Simulation summary

Calculations on the N–Mg complex (N(O)–Mg(Al)) in θ-Al2O3 (energetically preferred configuration in each charge state) with r2SCAN (remark: not checked against measurements) yield a relaxation volume of the defect with charge 0 of 8.2 Å³, a formation energy sensitivity to equibiaxial tensile strain in the (001) plane for the defect with charge 0, ∂E_form/∂ε of -337 meV/% and a strain derivative of the defect formation energy under uniaxial tension along [100], charge state 0 of -154 meV/%.
Calculations on the Mg–C complex (Mg(Si)–C(O)) in quartz (SiO2) (P3221) (energetically preferred configuration in each charge state) with r2SCAN (remark: depends on the cell's size; not checked against measurements) yield a relaxation volume for q = -1, E_F at the VBM of 6.4 Å³ and a relaxation volume at charge -1, Fermi level at the bottom of the conduction band of -8.5 Å³.
Calculations on the S–Au complex (S(Si)–Au(Si)) in diamond cubic Si (energetically preferred configuration in each charge state) with DD-r²SCAN yield a relaxation volume of the defect with charge 0 of 2.7 Å³, a lowest (most negative or least positive) strain derivative of the formation energy among defect orientations, (001) biaxial tension, q = 0 of -68 meV/%, an upper bound over defect orientations of the formation energy change per unit tensile biaxial strain in the (001) plane, defect charge 0 of 2 meV/%, a dE_f/dε for uniaxial stress ∥ [110] (ε > 0 in tension, q = 0, min. over orientations) of -51 meV/% and a dE_f/dε for uniaxial stress ∥ [110] (ε > 0 in tension, q = 0, max. over orientations) of 30 meV/%.
With HSE06, we obtain for a Pt dopant on a Ge site in rutile GeO2 (P42/mnm) (energetically preferred configuration in each charge state) (remark: not checked against measurements) a relaxation volume of the defect with charge 0 of 4.6 Å³, a formation energy sensitivity to equibiaxial tensile strain in the (001) plane for the defect with charge 0, ∂E_form/∂ε of -40 meV/% and a strain derivative of the defect formation energy under uniaxial tension along [100], charge state 0 of -11 meV/%.
With HSE06, we obtain for the Mn–F complex (Mn(Ga)–F(N)) in alpha-GaN (energetically preferred configuration in each charge state) (remark: not checked against measurements) a relaxation volume for q = -1, E_F at the VBM of 8.6 Å³, a relaxation volume at charge -1, Fermi level at the bottom of the conduction band of 2.5 Å³, a strain derivative of the defect formation energy, dE_f/dε, for biaxial tension in the (001) plane, q = -1, E_F at the VBM of -47 meV/%, a lowest slope of formation energy vs. tensile strain among defect orientations, uniaxial stress along [100], charge -1, Fermi level at the valence band maximum of -33 meV/% and a formation energy change per unit tensile strain under [100] uniaxial stress, highest value over orientations, q = -1, E_F at the valence band maximum of 15 meV/%.
Calculations on the W–C complex (W(Hf)–C(O)) in monoclinic HfO2 (energetically preferred configuration in each charge state) with DD-r²SCAN (remark: not checked against measurements) yield a relaxation volume for q = -1, E_F at the VBM of 4.7 Å³ and a relaxation volume at charge -1, Fermi level at the bottom of the conduction band of 3.4 Å³.
Calculations on Li on Al's site next to Zn on Al's site in wurtzite AlN (P63mc) (in its lowest form at each charge) with HSE06 (remark: the spin is unsure; not checked against measurements) yield a relaxation volume of the defect with charge 0 of 8.2 Å³, a formation energy sensitivity to equibiaxial tensile strain in the (001) plane for the defect with charge 0, ∂E_form/∂ε of -204 meV/%, a dE_f/dε for uniaxial stress ∥ [100] (ε > 0 in tension, q = 0, min. over orientations) of -73 meV/% and a dE_f/dε for uniaxial stress ∥ [100] (ε > 0 in tension, q = 0, max. over orientations) of -71 meV/%.
With PBEsol, we obtain for Sn in an interstitial position in cubic InP (F-43m) (lowest-energy state along the hop path) (remark: a rival form or path lies close; the same calculation in r2SCAN missed its lab check) a relaxation volume of the defect with charge 0 of 33.4 Å³.
Calculations on the vacancy–N complex (V(Si)–N(C)) in β-SiC (energetically preferred configuration in each charge state) with DD-r²SCAN (remark: the spin is unsure; not checked against measurements) yield a relaxation volume for q = +1, E_F at the VBM of 0.6 Å³, a relaxation volume at charge +1, Fermi level at the bottom of the conduction band of 0.3 Å³, a minimum dE_f/dε over defect orientations for biaxial tensile strain in the (001) plane, q = +1, E_F at the VBM of -16 meV/%, a biaxial strain coefficient of the defect formation energy ((001) plane, tensile positive), highest value over all orientations, charge state +1, Fermi energy at the valence-band edge of -4 meV/%, a lowest slope of formation energy vs. tensile strain among defect orientations, uniaxial stress along [110], charge +1, Fermi level at the valence band maximum of -46 meV/% and a formation energy change per unit tensile strain under [110] uniaxial stress, highest value over orientations, q = +1, E_F at the valence band maximum of 29 meV/%.
With PBEsol, we obtain for interstitial Ti in HfSiO4 (I41/amd) (in the lowest form on its migration path) (remark: depends on the cell's size; a rival form or path lies close; not checked against measurements) a relaxation volume for q = +4, E_F at the VBM of 14.4 Å³ and a relaxation volume at charge +4, Fermi level at the bottom of the conduction band of 29.0 Å³.
Calculations on the Se–Cu complex (Se(As)–Cu(Ga)) in cubic GaAs (energetically preferred configuration in each charge state) with DD-r²SCAN yield a relaxation volume of the defect with charge 0 of -3.0 Å³, a lowest (most negative or least positive) strain derivative of the formation energy among defect orientations, (001) biaxial tension, q = 0 of -17 meV/%, an upper bound over defect orientations of the formation energy change per unit tensile biaxial strain in the (001) plane, defect charge 0 of 33 meV/%, a dE_f/dε for uniaxial stress ∥ [110] (ε > 0 in tension, q = 0, min. over orientations) of -20 meV/% and a dE_f/dε for uniaxial stress ∥ [110] (ε > 0 in tension, q = 0, max. over orientations) of 36 meV/%.
With HSE06, we obtain for the vacancy–Ta complex (V(O)–Ta(Zr)) in monoclinic ZrO2 (energetically preferred configuration in each charge state) (remark: not checked against measurements) a relaxation volume for q = +1, E_F at the VBM of -4.5 Å³, a relaxation volume at charge +1, Fermi level at the bottom of the conduction band of -5.1 Å³, a strain derivative of the defect formation energy, dE_f/dε, for biaxial tension in the (001) plane, q = +1, E_F at the VBM of 99 meV/% and a dE_f/dε (uniaxial stress ∥ [100], tensile ε > 0, q = +1, E_F = E_VBM) of 49 meV/%.